DFT results

ZrMnRh2 (Fm-3m), (110) surface, 8.9 Å film / PBEsol / density of states within about 0.2 eV of the Fermi level: 0.541 states/eV per atom / spin polarisation near the Fermi level: -8.80 % / largest spin moment on one atom: 3.990 μB
Mn2Rh3Ge, (010) film, about 13 Å thick (on the ordered crystal's own axes), with Cr for the outermost Mn / r²SCAN / density of states within about 0.2 eV of the Fermi level: 0.620 states/eV per atom / spin polarisation near the Fermi level: 54.24 % / largest spin moment on one atom: 3.988 μB